DFT results

Formula  Space group  Case  Theory  Result
Rb$_{2}$Pt$_{3}$S$_{4}$ (rubidium platinum sulfide)  Fmmm  (001) plane strained biaxially by -1%  HSE06@PBE  computed band-gap energy 2.37 eV
Ba$_{2}$AlAgO$_{4}$ (barium aluminum silver oxide)  P4/mmm  -  SevenNet-0 (machine-learned potential)  isotropic shear modulus μ (Hill approximation) 35.39 GPa; VRH Young's modulus 92.23 GPa; elastic modulus C$_{11}$ 120.3 GPa; elastic modulus C$_{12}$ 60.28 GPa; elastic modulus C$_{13}$ 54.23 GPa; elastic modulus C$_{33}$ 125.2 GPa
Co-Pt-In compound Co$_{4}$Pt$_{5}$In  P4/mmm  -  PBEsol  lowest Γ-point phonon frequency excluding acoustic modes (imaginary reported as negative) 38.93 cm-1
Cs2CdClI3  Immm  -  PBEsol  compression modulus 15 GPa